Calculated properties

BaGa5Ti3 (Pmm2, orthorhombic) by r²SCAN -> net magnetic moment 0.00 μB per atom
Bi12NiO20 (I23) by HSE06 (remark: the magnetic order is undecided) -> net magnetic moment 0.12 μB per atom
BiO4Pt (C2/c, monoclinic) by r2SCAN+rVV10 -> net magnetic moment 0.00 μB per atom
Rb2NaScBr6 (Fm-3m) by r2SCAN+rVV10 -> net magnetic moment 0.00 μB per atom
CoCuFeNiO4 (Pm, monoclinic) by r2SCAN+U (remark: the magnetic order is undecided) -> net magnetic moment 0.38 μB per atom
AsCaZr (Cmme, orthorhombic) by r²SCAN -> net magnetic moment 0.00 μB per atom
RuAl3 (P42/mnm) by r²SCAN -> net magnetic moment 0.00 μB per atom
F2O4Ru2V (Cmmm, orthorhombic) by r2SCAN+U (remark: the magnetic order is undecided) -> net magnetic moment 0.00 μB per atom
Ba2O2Pt (I4/mmm, tetragonal) by r²SCAN -> net magnetic moment 0.00 μB per atom
CoSb2Te5 (P3) by r2SCAN+rVV10 (remark: the magnetic order is undecided) -> net magnetic moment 0.05 μB per atom
GeSnZr (P21/m, monoclinic) by r²SCAN -> net magnetic moment 0.00 μB per atom
GeN (C2/m, monoclinic) by r²SCAN -> net magnetic moment 0.00 μB per atom
BaZnW2Te6 (P-1) by r²SCAN -> net magnetic moment 0.00 μB per atom
NiCo2SnO6 (R3) by r2SCAN+U+rVV10 -> net magnetic moment 0.20 μB per atom
Br3FeK (Pnma, orthorhombic) by r2SCAN+U+rVV10 -> net magnetic moment 0.00 μB per atom
InAl4As5 (I-4) by r2SCAN+rVV10 -> net magnetic moment 0.00 μB per atom
InWN3 (R3m) by r²SCAN (remark: the magnetic order is undecided) -> net magnetic moment 0.07 μB per atom
BN5Zr3 (C2/m, monoclinic) by r²SCAN -> net magnetic moment 0.00 μB per atom
MoNi2Si2 (P21/c, monoclinic) by r²SCAN -> net magnetic moment 0.00 μB per atom
dimagnesium silicate (Fddd, orthorhombic) by r²SCAN -> net magnetic moment 0.00 μB per atom
ReTc3 (Pm-3n, cubic) by GGA-PBEsol -> net magnetic moment 0.00 μB per atom
Ge2O6Ta (C2, monoclinic) by r²SCAN -> net magnetic moment 0.00 μB per atom
BiCr2Sn (P-6m2, hexagonal) by r2SCAN+rVV10 -> net magnetic moment 0.00 μB per atom
MoNiP (P-62m) by r²SCAN -> net magnetic moment 0.00 μB per atom